| crystal | space group | case | functional | result |
|---|---|---|---|---|
| rhombohedral CdMnSe₂ | R3m, No. 160 | (112̄0) face, 6.4 Å thick | GGA-PBE | electron affinity 4.4 eV |
| HfGeTi2O8 | P3 | N substituting for O (next to 1 Hf and 1 Ti), 12.5% N | vdW-DF-C09 | calculated maximum gap around the Fermi energy 2.582 eV |